Calculated properties

α-cristobalite SiO2(101) with 4.9 NH2 per nm², etch step (*O)3Si(OH) + H2O(g) + H2O(g) → (*O)2Si(OH)2 + *OH + H2O(g) (H2O breaking the Si-O back bond, with a second H2O as the proton's relay), simulation cell of 1.63 nm² | transition-state theory on rev-vdW-DF2//r2SCAN+rVV10 (remark: r2SCAN+rVV10 missed its lab check on barriers; a lower path may exist; the surface is metastable, as it has a lower form) | log10 of the rate constant of crossing the barrier in s⁻¹ (from the adsorbed state, 25 °C) -13.4 | log10 of the rate constant of crossing the barrier in s⁻¹ (from the adsorbed state, 250 °C) -2.8 | log10 of the rate constant of crossing the barrier in s⁻¹ (from the adsorbed state, 600 °C) 2.9